Calculated properties

Hf2TiN3 (Immm) / PBEsol / density of states within about 0.4 eV of the Fermi energy 0.367 states/eV per atom / Drude plasma energy ħω_p averaged over directions 7.468 eV / direction-averaged ρλ 7.276 10⁻¹⁶ Ω m² / mixing energy relative to HfN and TiN in the Fm-3m structure 17.39 meV/atom
rock-salt germanium carbide (Fm-3m) / RPBE (remark: doubtful) / density of states within about 0.4 eV of the Fermi energy 0.367 states/eV per atom
BaSrNb2O6 (I4/mmm) / PBE / density of states within about 0.4 eV of the Fermi energy 0.232 states/eV per atom
copper (Cu) (I4/mmm), neutral interstitial copper, 27-atom simulation cell, -0.8% equibiaxial strain parallel to (001) / PBEsol (remark: doubtful) / density of states within about 0.4 eV of the Fermi energy 0.267 states/eV per atom
marcasite FeTe2 (Pnnm), As substituting for Te, 1 in 16 / PBEsol / density of states within about 0.4 eV of the Fermi energy 0.363 states/eV per atom
Ta3AlC2 (P63/mmc) / LDA / density of states within about 0.4 eV of the Fermi energy 0.197 states/eV per atom
SiSn (R3m), gallium at the silicon position (next to 3 Si and 1 Sn), dopant: Ga, 6.25% / TPSS / density of states within about 0.4 eV of the Fermi energy 0.092 states/eV per atom
Ti2ZrCN2 (P3m1), boron at the nitrogen position (next to 6 Ti), dopant: B, 25% / rSCAN / density of states within about 0.4 eV of the Fermi energy 0.301 states/eV per atom